First-principles data

reorganized form of the bare monoclinic ZrO2 (001) facet after removal of 2.8 O/nm² and addition of 2 F in place of each, 1.07 nm² supercell by HSE06//r2SCAN+rVV10 → modification-induced vacuum level shift, measured against the potential deep inside the slab 0.03 eV